Q: What does r²SCAN+rVV10 give for TbRbTe2 in R-3m?
A: The energy spacing of the two uppermost valence bands is 0.00 eV.

Q: What does r²SCAN+U give for NiCaP4O12 in C2/c?
A: The VB1–VB2 splitting in the spin channel of the VBM is 0.00 eV.

Task: estimate the r²SCAN result for AlMn5Nb2B2 in P4/mbm.
Answer: Nb magnetic moment -0.55 μ_B, Al magnetic moment -0.05 μ_B and B magnetic moment -0.14 μ_B

Task: estimate the r²SCAN result for AcOHS in P3m1.
Answer: ΔE_f -2.29 eV per atom

Task: estimate the HSE result for Y2MgSn2 in P4/mbm.
Answer: calculated band gap 0.00 eV

Task: estimate the r²SCAN result for InAg2F5 in Pnma.
Answer: energy spacing of the two uppermost valence bands 0.00 eV

Q: What does r²SCAN+U shifted to the HSE06 gap give for Ti3Sn2VP6O24 in R3?
A: The long-wavelength limit of the optical refractive index n_∞ is 1.88, the electronic dielectric constant is 3.55, the RI at 589 nm is 1.82, the long-wavelength birefringence is 0.161, the refractive-index anisotropy at 589 nm is 0.218 and the optical absorption edge at 1 μm⁻¹ (direct transitions only) is 1.65 eV.

Task: estimate the r²SCAN result for Al2ZnIrBa in P4/mmm.
Answer: interband ε_2 at 0.5 eV 4.2, interband ε_2 at 0.75 eV 5.6, interband ε_2 at 1 eV 5.9, interband ε_2 at 1.25 eV 6.0, interband ε_2 at 1.5 eV 8.6 and interband ε_2 at 2 eV 12